Within r2SCAN+rVV10//rev-vdW-DF2, the reaction Rh(EtCp)(cod)* + O* → Rh(cyclo[CH2CH2CHCHCH2CHCHCH])(EtCp)* + OH* on Rh(111) precovered with 7.6 O per nm² (1.57 nm² cell, cod: 1,5-cyclooctadiene) (remark: the same calculation in rev-vdW-DF2 missed its lab check on clean surfaces' barriers; includes a transfer of charge that depends on the cell, and is probably overstated; the layer has a lower arrangement that the search missed; the layer rearranges into a higher form than its reference, and a lower one may exist; the search may have missed a lower arrangement of the layer; the slab's lower magnetic state isn't used) is found to have an activation barrier from the separately adsorbed reactants of 0.91 eV.
Within r2SCAN molecular dynamics, the recoil ejection of GaF from the surface of rearranged form of bare β-Ga2O3(010), then modified (O replaced by 2 F: 0.7 per nm²) (kick along the outward normal to the group GaF as a whole with ligands that it shared with its neighbours, which has 3 Ga-O and 1 F-Ga bonds to the surface and whose Ga lies 0.53 Å below the highest atom, 1.37 nm² cell at 0 K, one trajectory after a recoil of 16.23 eV) is found to have a kinetic energy of the GaF along the normal (at 9.01 fs) of 14.31 eV, a kinetic energy of the GaF along the normal (at 19.04 fs) of 11.08 eV, a kinetic energy of the GaF along the normal (at 29.08 fs) of 8.43 eV, a kinetic energy of the GaF along the normal (at 41.99 fs) of 6.52 eV, a kinetic energy of the GaF along the normal (at 55.82 fs) of 5.33 eV and a kinetic energy of the GaF along the normal (at 71.67 fs) of 4.30 eV.
ZrO2 in P21/c (baddeleyite structure, axes a < b < c, β = 99°, in shear on (110) along [00-1], other stresses relaxed) was studied in DFT (r2SCAN), where its strain energy (at 1.4% shear strain) equals 0.6 meV/atom, its strain energy (at 3.5% shear strain) equals 3.6 meV/atom, its strain energy (at 7% shear strain) equals 14.0 meV/atom, its strain energy (at 8.8% shear strain) equals 21.6 meV/atom, its strain energy (at 10.5% shear strain) equals 30.4 meV/atom and its strain energy (at 11% shear strain) equals 32.8 meV/atom.
A Zn atom (bonded to 4 O; 3.19 Å from the defect) at an O vacancy holding two H (charge +2; as one H on metal and a hydroxyl; the missing O was bonded to 1 In, 1 Ga and 1 Zn; nearest metals Ga at 2.1 Å, Zn at 2.2 Å, In at 2.7 Å, Ga at 2.8 Å and Zn at 3.1 Å) in amorphous phase of In-Ga-Zn-O with 1:4:1 cation stoichiometry was studied in DFT (r2SCAN) (remark: such values missed their lab check; a learned potential made the glass), where its quadrupole coupling C_Q of ⁶⁷Zn equals 8.8 MHz and its field-gradient asymmetry η equals 0.35.
an O vacancy near the SiO₂ interface on the polar faces of 4H-SiC (model 3) (0.6 Å into the amorphous SiO2 from interface 2, the C face, (000-1), of 4H-SiC against SiO2, total charge 0, reaction: Si-C + HF → Si-F + H-C) was studied in r2SCAN+rVV10 (remark: one path at one site in one model; may include a change elsewhere in the stack; not checked against measurements), where its energy of the initial state relative to the neutral site alone and HF in the gas equals -0.28 eV, its energy of the transition state relative to the neutral site alone and HF in the gas equals 2.20 eV and its energy of the final state relative to the neutral site alone and HF in the gas equals -1.09 eV.
Within r2SCAN ΔSCF on r2SCAN+rVV10 geometries, a C atom (in C2H5O; bonded to 2 H, O and C) of reacted Si(OEt)4 (split into C6H15FO3Si (with F from the slab, with no bond to the surface) and C2H5O (on Si)) on fluorine-passivated Si(100)-2×1 surface with a single F on every dimer atom (areal coverage of 0.85 per square nanometer) (remark: its lab check passed, but had no case like this; other products may be lower) is found to have a core-level C 1s binding energy (from the vacuum level of the adsorbate-free surface, calibrated to one measured line) of 291.77 eV.
Within harmonic transition-state theory on rev-vdW-DF2, the reaction Ir(CH2CHCHCH2)(Cp)* → Ir(Cp)* + CH2CHCHCH2* on Ir(211) precovered with 7.7 O per nm² (lateral cell area: 1.82 nm²) (remark: this method missed its lab check on clean surfaces' barriers; may be too fast, as any rise to the separated fragments isn't counted) is found to have a log10 of the forward rate constant in s⁻¹ (200 °C) of 4.6, a log10 of the forward rate constant in s⁻¹ (300 °C) of 6.0, a log10 of the forward rate constant in s⁻¹ (400 °C) of 7.1 and a log10 of the reaction probability per collision from the gas (300 °C, if the layer doesn't block it) of 0.0.
Within r2SCAN on HSE06 geometries, a Mn_Si center in sinoite (Si₂N₂O) (charge +1, spin 1, about C1 symmetry, nucleus: Mn with 1 O at 1.68 Å and 3 N at 1.75 to 1.76 Å, part of the defect and with the most spin) is found to have a net spin on the atom (in its Voronoi cell) of 1.784 electrons.